DFT results

1. Zn4BeSeTe4 [Imm2], -0.75% biaxial strain in the (001) plane: PET-OMAD-S+D3(BJ) (machine-learned potential) strain energy per atom 0.670 meV per atom, mean biaxial stress (tension positive) -0.571 GPa
2. K2Te [Fm-3m], +4.5% uniaxial strain along [001]: PET-MAD-S 1.6 (machine-learned potential) strain energy per atom 5.743 meV per atom, stress along the uniaxial loading direction (positive for tension) 0.938 GPa